Formula & Symmetry & Case & Theory & Result & measured \\
\hline
Mn3Ga4 & R-3m & - & DFT (LDA) & average DOS within approximately ±0.4 eV of the Fermi level 0.569 states/eV per atom; spin polarization ratio near the Fermi energy -46.38 %; max. atomic spin moment ms 2.698 Bohr magnetons & - \\
CuCr2Se4 & Fd-3m & - & DFT (PBEsol) & average DOS within approximately ±0.4 eV of the Fermi level 0.350 states/eV per atom; spin polarization ratio near the Fermi energy 67.26 %; max. atomic spin moment ms 2.599 Bohr magnetons & ordered moment 2.8079 μB (spinel, for Cr, 4.2 K, B site) \\
Ag₉ZnAl₂ & P4/mmm, #123 & point defect Pt(Ag) (site 3 of 4), substitution level 1/18 & DFT (r2SCAN) & average DOS within approximately ±0.4 eV of the Fermi level 0.293 states/eV per atom & - \\
Ca₂Cu₃Ga₂ & C2/m, #12 & point defect Sn(Ga), substitution level 1/8 & hybrid DFT (HSE06) & average DOS within approximately ±0.4 eV of the Fermi level 0.332 states/eV per atom & - \\
Sc₂CuGa₂ & P4/mbm, #127 & neutral point defect v(Sc), 30-atom host supercell & hybrid DFT (HSE06) & average DOS within approximately ±0.4 eV of the Fermi level 0.535 states/eV per atom & - \\
Fe₇GaN₂ & Fm-3m, #225 & - & mBEEF & average DOS within approximately ±0.4 eV of the Fermi level 0.645 states/eV per atom; spin polarization ratio near the Fermi energy -60.85 %; max. atomic spin moment ms 3.125 Bohr magnetons & - \\
Y4GaN3 & P63/mmc & - & mBEEF & average DOS within approximately ±0.4 eV of the Fermi level 0.226 states/eV per atom & - \\
MgIrPtZn & F-43m, #216 & - & DFT (PBEsol) & average DOS within approximately ±0.4 eV of the Fermi level 0.294 states/eV per atom & - \\